Computed values

TaNbN (P3m1), (11-20) slab, slab thickness = 7.7 Å by r²SCAN+SOC → density of electronic states g(E) within roughly 0.2 eV on either side of the Fermi level 0.544 states/eV per atom
NaLi3PbO4 (P-1) by DFT-PBEsol → electron effective mass 0.36 m₀
ordered Ta0.5Nb0.5C (P-3m1), (10-10) slab, slab thickness = 10.8 Å by DFT-PBE (remark: doubtful: it includes the strain energy of another functional's geometry) → surface energy 2.03 J/m²
PtCoCuNi5 (I2_12_12_1) by DFT-PBE → density of electronic states g(E) within roughly 0.4 eV on either side of the Fermi level 1.357 states/eV per atom, spin polarisation in the vicinity of the Fermi level -59.84 %, maximum local spin moment 1.845 Bohr magnetons, energy of mixing ΔE_mix (reference states: PtCoNi6 and PtCoCu6, both in space group P4/mmm) 12.19 meV atom⁻¹
CdI2-type titanium ditelluride, neutral H interstitial (H_i), in the tellurium-rich limit, using a cell of 27 atoms by r²SCAN+D3(BJ) → defect formation enthalpy ΔHf 0.78 eV
Sc3GaC (Pm-3m), neutral Sc-on-Ga antisite, 35-atom cell by DFT-PBE → density of electronic states g(E) within roughly 0.4 eV on either side of the Fermi level 0.583 states/eV per atom
Sn2PbGe5Te2Se6 (Cm) by hybrid DFT (HSE06) → computed energy gap 1.10 eV
post-perovskite calcium iridate, neutral O vacancy (V_O) (4-fold site), 30-atom supercell by SCAN → density of electronic states g(E) within roughly 0.4 eV on either side of the Fermi level 0.343 states/eV per atom, spin polarisation in the vicinity of the Fermi level -33.96 %, maximum local spin moment 0.590 Bohr magnetons